Simulation summary

an isolated pair of neutral Re and Os atoms, lowest electronic state found, relative to the separate atoms
functional: scalar-relativistic MP2
remark: not checked against measurements; lacks spin-orbit coupling, which matters here; far from CCSD(T), as second order isn't enough
E_int at R = 1.5 Å: 16.14 eV
E_int at R = 1.6 Å: 5.943 eV